DFT results

When Ru4CaGe6 (I-42m, tetragonal) is calculated with DFT-r2SCAN, the reflectance trough wavelength is 650 nm and the R_min at the reflectivity dip is 42 %. When Ti3MoPd2 (Cmmm) is calculated with DFT-r2SCAN, the reflectance trough wavelength is 630 nm and the R_min at the reflectivity dip is 56 %. We ran DFT-r2SCAN on Ni2YCaAs2 (P-3m1, trigonal) and found that its reflectance trough wavelength is 620 nm and its R_min at the reflectivity dip is 38 %. We ran DFT-r2SCAN on Zn3Ba2 (Cmce, orthorhombic) and found that its reflectance trough wavelength is 520 nm and its R_min at the reflectivity dip is 54 %. We ran DFT-r2SCAN on Au2IrSc5 (Pbam, orthorhombic) and found that its reflectance trough wavelength is 440 nm and its R_min at the reflectivity dip is 39 %. We ran DFT-r2SCAN on Al3InAu4Ca2 (P-4m2, tetragonal) and found that its reflectance trough wavelength is 600 nm and its R_min at the reflectivity dip is 66 %. We ran DFT-r2SCAN on LaRh2SnGe (P4/nmm) and found that its reflectance trough wavelength is 480 nm and its R_min at the reflectivity dip is 41 %. We ran r²SCAN+rVV10 on Ag2SrSb2 (P4/nmm, tetragonal) and found that its reflectance trough wavelength is 660 nm and its R_min at the reflectivity dip is 30 %.